Computed values

| compound | space group | case | functional | remark | result |
|---|---|---|---|---|---|
| NbZrTi2As2 | Cmcm | - | PET-MAD-S 1.6 (machine-learned potential) | - | volume 17.0 Å³/atom |
| ZnWN2 | P6_3/mmc | (11-20) surface plane, film 4.3 angstroms in thickness | mBEEF | doubtful: it includes the strain energy of another functional's geometry | surface energy 2.37 J/m2 |
| GeSb2Te4 | - | neutral Ge-on-Te antisite (next to 3 Sb) in a sheet, 28-atom cell | r²SCAN | - | height between the outermost atoms 11.18 Å; mean outward shift of the defect site's first shell of neighbours -0.230 Å; largest shift of a host atom 0.250 Å |
| K3MnH5 | I4/mcm | neutral Mn interstitial, 36-atom cell | DFT-LDA | not the ground state | net spin moment of the cell 21 μB; largest spin moment on one atom 4.583 μB |
| Pd5Te | Cmmm | (010) surface, 11.5 Å film | r2SCAN+SOC | doubtful: it includes the strain energy of another functional's geometry | surface energy 1.60 J/m2 |
| YbIr | - | (110) film, about 12 Å thick, with Pd for the outermost Ir | HSE12 | - | work function 2.96 eV |
| HfNiP | Pnma | neutral nickel vacancy, cell size N_atoms = 24 | HSE12s | - | density of states within about 0.4 eV of the Fermi level 0.340 states/eV per atom |
| RuOs2P12 | P-1 | - | r²SCAN | - | median energy of the optical transitions 4.512 eV; energy of mixing from OsP4 and RuP4 in the P-1 structure 1.352 meV/atom |